Ca2Ni3Ge [P63/mmc, No. 194] by r2SCAN meta-GGA -> field gradient Vzz (Ca) 0.06 ×10²¹ V/m², field gradient's asymmetry (Ca) 0.00, quadrupole coupling size (Ca) 0.054 MHz, highest NQR line (Ca) 0.012 MHz, field gradient Vzz (Ni) -2.52 ×10²¹ V/m², field gradient's asymmetry (Ni) 0.12
C10H10F4N3NbO [Cc, No. 9] by r2SCAN+rVV10 shifted to the HSE06 gap -> onset of direct absorption at 1 per μm 3.82 eV, calculated onset above band gap 0.24 eV, onset of direct absorption at 10 per μm 3.82 eV, direct absorption at 589 nm 0.00 per μm, efficiency of an ideal solar cell 0.5 μm thick by direct absorption 0.2 %